When Sn3Ge7Si2 (space group C2, #5) is calculated with r2SCAN, the lattice constant a is 5.843 Å, the b lattice parameter is 17.64 Å and the c is 5.842 Å.

When NbNi4Al5 (space group P4/mmm) is calculated with r2SCAN, the mean density of states in a window of roughly ±0.4 eV centred on EF is 0.409 states/eV per atom.

When VMoGe4 (space group Cmme, #67) is calculated with r2SCAN, the heat of formation is -0.09 eV/atom.

We ran optB88-vdW on Ag_{Sb} in SnSb2Te4 (space group R-3m, #166) (1 out of 8) and found that its substitution energy is 0.61 eV.